Simulation summary

gallium mononitride (GaN), H–Ca complex (H_i–Ca_Ga), charge +1, spin 1/2, about C1 symmetry, nucleus: Ga with 4 N at 1.93 to 1.96 Å, 1.96 Å from the atom with the most spin / HSE (remark: the isotropic part lacks core polarization) / isotropic hyperfine parameter a(⁶⁹Ga): -101 MHz / dipolar hyperfine coupling T(⁶⁹Ga) (A∥ = A_iso + 2T): 1.76 MHz